Task: estimate the r²SCAN on r²SCAN+rVV10 geometries result for a Cl atom (in Cl3Hf; bonded to Hf; accepting an H bond from O; Cl-Hf 2.40 Å; one of 2 alike) of the adsorbed product of the step O-H* + HfCl4 → O-HfCl3* + HCl on hydroxylated α-Al2O3(0001) surface with 15.3 bridging OH groups per nm² (θ = 0.73 nm⁻²) (remark: the product may have lower forms).
Answer: Cl Bader charge (ground state) -0.67 e, QTAIM charge of Cl in the presence of the core hole, including the hole's charge 0.07 e, Bader electrons gained by the adsorbate upon core-hole creation (overestimates the charge transfer) 0.18 and highest minus lowest initial-state Cl 2p3/2 core-level shift (CLS) among like atoms 0.13 eV